* formation of [Sb(C6H4O7)(H2O)2]⁻ and 2 H2O from [Sb(OH)4]⁻ and C6H8O7 in water, ligand, in any protonation state: citrate: ωB97M-V/C-PCM//B3LYP-D4 with no outer waters (remark: not checked against measurements, and ωB97M-V/SMD's mean absolute error on binding constants is 9.3 log units) log10 of the equilibrium constant at 25 °C 13.1
* amorphous gallium zinc oxide with an atomic Ga:Zn ratio of 1:5, O atom (neighbours Ga at 1.84 Å (which has 4 O), Ga at 1.88 Å (4 O), Ga at 1.97 Å (3 O); 3.52 Å from the defect) at an O vacancy (charge 0; the missing O was bonded to 1 Ga and 3 Zn; nearest metals Ga at 1.6 Å, Zn at 1.7 Å, Zn at 2.6 Å, Zn at 2.8 Å and Ga at 3.2 Å), broadening width 1 eV, energies corrected to reproduce the experimental peak in ZnO: r2SCAN with half a core hole (remark: not checked against measurements; a learned potential made the glass) peak cross-section of the O K-edge absorption (1st of 3 peaks) 0.91 Mb, peak cross-section of the O K-edge absorption (2nd of 3 peaks) 1.30 Mb, peak cross-section of the O K-edge absorption (3rd of 3 peaks) 0.95 Mb
* bare Ru(0001), band of the rock of CH3 bonded to C (the 3rd highest in wavenumber of 4 such; 2 modes per cell) at the reacting site after the step AlMe2(OiPr) → AlMe(OiPr)* + Me*, 1.0 nm² cell: rev-vdW-DF2 (remark: not checked against measurements; the product may have lower forms) infrared intensity (per cell, field normal to the surface) 2.2 km/mol
* cubic AlAs, O(As)-C(As) complex, Cs-symmetric defect, net charge 0: HSE06 at r2SCAN's lattice (remark: further local modes may be missing) bond length C-Al (the shortest at the defect, 64-site cell, one k-point) 1.955 Å, mean distance from O to 3 Al neighbours (for the defect's O, 64-site cell, one k-point) 1.933 Å
* SiH2Cl2(a) → SiHCl2(a) + H(a) on Si-terminated t-WSi2(112) predosed to a coverage of 14.5 F atoms/nm², cell cross-section 1.24 nm^2: harmonic transition-state theory on optB88-vdW//rev-vdW-DF2 (remark: the same calculation in rev-vdW-DF2 missed its lab check on clean surfaces' barriers; the surface itself rearranges; the layer rearranges into a lower form than its reference; the layer has a lower arrangement that the search missed; counts from the reactant's rearranged layer; may include a further rebuilding of the surface) log10 of the forward rate constant in s⁻¹ (200 °C) -3.3, log10 of the forward rate constant in s⁻¹ (300 °C) -0.6, log10 of the forward rate constant in s⁻¹ (400 °C) 1.2
* amorphous In-Ga-Zn oxide (In:Ga:Zn = 10:1:1), O atom (bonded to 3 In; 2.80 Å from the defect) at an O vacancy holding one H (charge +1; as H on metal; the missing O was bonded to 4 In; nearest metals In at 2.1 Å, In at 2.1 Å, In at 2.5 Å, In at 2.9 Å and Zn at 3.7 Å): HSE06 on r2SCAN geometries (remark: such values missed their lab check; a learned potential made the glass; the sign means little, as η is near 1) quadrupole coupling C_Q of ¹⁷O 3.28 MHz
* aqueous [Cr(NH2OH)2(H2O)4]³⁺, octahedral, quartet, ligand bound by 2 O on N, protonated at amine N ×2; ligand, in any protonation state: hydroxylamine: B3LYP-D4/C-PCM with no outer waters O-H bond length of the most positive H 0.974 Å, zero-point energy 499.8 kJ/mol, coordination number of Cr 6
* α-Ge, Bi(Ge)-Bi(Ge) complex, most stable configuration of each charge state: DFT (r2SCAN) relaxation volume (charge 0) 33.1 Å³, slope of the formation energy with tensile biaxial strain in the (001) plane (charge 0) -193 meV/%, slope of the formation energy with tensile strain under uniaxial stress along [110] (charge 0, minimum over orientations) -108 meV/%, slope of the formation energy with tensile strain under uniaxial stress along [110] (charge 0, maximum over orientations) -81 meV/%
* the reaction NH3* → NH2* + H* on Rh(211) precovered with 1.7 acac per nm², 1.78 nm² cell, acac: acetylacetonate: optB88-vdW//rev-vdW-DF2 (remark: the same calculation in rev-vdW-DF2 missed its lab check on clean surfaces' barriers; any barrier to entering the layer is left out) energy of the transition state relative to the gas-phase reactant -0.22 eV
* non-crystalline In–Ga–Zn oxide with [In]:[Ga]:[Zn] = 1:4:1, O atom (bonded to 3 Ga; 2.65 Å from the defect) at an O vacancy (charge 0; the missing O was bonded to 1 In, 2 Ga and 1 Zn; nearest metals Ga at 1.5 Å, Zn at 1.7 Å, Ga at 2.3 Å, In at 2.3 Å and Ga at 3.5 Å): DFT (r2SCAN) (remark: not checked against measurements; a learned potential made the glass; with the core hole its sign may differ) initial-state O 1s binding-energy shift (relative to its element's mean in the defect-free film) -0.46 eV, initial-state O 1s binding-energy shift (relative to the same atom without the defect) -0.06 eV
* CaF2 in Fm-3m, V(F)-La(Ca) complex, most stable configuration of each charge state: hybrid DFT (HSE06) (remark: the supercell may bias an open shell's anisotropy; not checked against measurements) transition level above the valence band top at a hydrostatic volume change of -1.5% (0/-1) 8.915 eV, transition level above the valence band top at a hydrostatic volume change of +1.5% (0/-1) 8.824 eV, transition level above the valence band top at -2% biaxial strain in the (001) plane in the most favourable orientation (0/-1) 8.875 eV, transition level above the valence band top at +2% biaxial strain in the (001) plane in the most favourable orientation (0/-1) 8.653 eV, transition level above the valence band top at -1% strain under uniaxial stress along [110] in the most favourable orientation (0/-1) 8.874 eV, transition level above the valence band top at +1% strain under uniaxial stress along [110] in the most favourable orientation (0/-1) 8.846 eV
* gaseous Co(SiCl3)(CO)3: ωB97M-V//ωB97X-D3(BJ) ground-state spin multiplicity 1
* SiHCl3 on hydroxylated h-La2O3(0001) (10.0 OH/nm²), molecularly adsorbed at 0.83 per nm²: RPBE-D3//r2SCAN+rVV10 (remark: not checked against measurements; one of several forms of this termination; the surface is metastable, as it has a lower form; at best metastable, as a reacted form is lower in r2SCAN+rVV10) adsorption energy (negative if bound) -1.83 eV
* polar o-phase (Pca21) ZrO2 (011) film with 8 layers of metal ions and vacuum on both sides, bulk P along [001], 3 surface oxygen per face per 38 Å² cell replaced, each by 2 fluorine atoms: PBEsol on r2SCAN+rVV10 geometries (remark: not checked against measurements; includes the effect of the field from its faces' net charge; the bare film is only metastable) energy change from the bare film (per O replaced by 2 F, taking up HF and giving off H2O, negative if favorable) -1.843 eV
* O dangling bond (backed by one Al) with added H near the interface of amorphous Al2O3 on monolayer WSe2, 1.0 Å from interface 2 on the amorphous Al2O3 side: r2SCAN+rVV10 (remark: one site in one model; shallow levels aren't counted; a lower structure may be missing) stable charge across the gap of monolayer WSe2 0.00 e
* theta-Al2O3, F(O) defect, O site, CN = 3 (Al), d_avg = 1.79 Å, M = 1 μB (q = 0), 0 μB (q = -1), metastable at q = -1: DFT (r2SCAN) (remark: one charge is never the lowest (negative U); such energies were too low in their lab check) vertical photoionization energy (electron release from charge -1) 2.29 eV, vertical emission energy if radiative (hole capture at charge -1) 3.28 eV